Simulation summary

1. KCdSnBr5 in C2/c: r2SCAN+rVV10 Bader partial charge averaged over K sites 0.87 e, Bader partial charge averaged over Cd sites 1.03 e, Bader partial charge averaged over Sn sites 1.21 e, Bader partial charge averaged over Br sites -0.62 e
2. cubic SrZn₃Ti₄O₁₂ in Im-3: r2SCAN shifted to the HSE06 gap refractive index n (λ → ∞) 2.34, electronic part of the relative permittivity (εel) 5.47, optical constant n at 589 nm 2.44, Abbe value 17, E_onset (direct absorption, α = 1/μm) 3.75 eV, calculated onset energy in excess of the band gap Eg 0.20 eV
3. rhombohedral Ga₂Sn₃ in R-3c: r²SCAN bandgap calculated with spin–orbit coupling (SOC) 0.00 eV
4. monoclinic ZrTi₃Bi₂ in C2/m: r²SCAN V/N 23.6 Å3/atom
5. monoclinic Eu(IO₃)₂ in C2/c: r²SCAN I–O nearest-neighbor distance 1.82 Å, Eu–O nearest-neighbor distance 2.58 Å
6. orthorhombic Pt₂ZrSi in Cmcm: r²SCAN absorptive part of the interband relative permittivity at 3 eV 18, absorptive part of the interband relative permittivity at 5 eV 9.0
7. monoclinic Na₄NiPd₃O₈ in C2/m: r2SCAN+U largest magnetic moment from the spin density integrated over an atomic sphere 1.68 μB
8. rhombohedral Nb₂AuC in R3m: r²SCAN Bader partial charge averaged over Nb sites 1.44 e, Bader partial charge averaged over Au sites -0.98 e, Bader partial charge averaged over C sites -1.89 e